First-principles data

1. WZn<sub>2</sub>AgO<sub>6</sub> in C2/m, #12: r2SCAN energy offset ΔE to the next same-spin valence band 0.64 eV